DFT results

amorphous InGaZnO4 cooled from the melt at 270 K/ps, O atom (neighbours Ga at 1.85 Å (which has 3 O), Zn at 1.94 Å (4 O), In at 2.19 Å (6 O), Zn at 2.34 Å (4 O); 2.92 Å from the defect) at an O vacancy (charge +1; the missing O was bonded to 2 Ga and 1 Zn; nearest metals Ga at 1.8 Å, Ga at 2.0 Å, Zn at 2.5 Å, Zn at 3.1 Å and In at 3.3 Å)
functional: LAK on r2SCAN geometries
remark: a learned potential made the glass; this form is never the stable one in HSE06
net s spin on the atom (in its PAW sphere): 0.003 electrons
net p spin on the atom (in its PAW sphere): 0.041 electrons